Within HSE06, PtMnTe₄ (C2/m, #12) is found to have a calculated bandgap energy of 0.0 eV.